DFT results

the Pd3Te2 (0001) surface (R32, #155) (5.3 Å film) was studied in HISS, where its DOS within ~0.2 eV of EF equals 0.436 states/eV per atom. the InCu3Ag (001) surface (P-1, #2) (12.1 Å film) was studied in N12, where its DOS within ~0.2 eV of EF equals 0.362 states/eV per atom.